KNaTaNbO6 in Pmmm / DFT-PBE / cell volume per atom: 12.8 Å³ per atom